DFT results

- cubic CaSiO3 perovskite (Pm-3m, No. 221), bismuth substituting for silicon, 1 in 8: r2SCAN meta-GGA cell parameter a 3.676 Å, average bond length at the dopant site (6 nearest neighbors) 2.041 Å, relative change in volume per atom 9.103 %
- Zr4LaSe8 (R-3m, No. 166), hafnium substituting for zirconium (site 2 of 2), 1 in 16: r2SCAN meta-GGA cell parameter a 7.588 Å, cell parameter along the c axis 21.28 Å, average bond length at the dopant site (6 nearest neighbors) 2.684 Å, relative change in volume per atom 0.052 %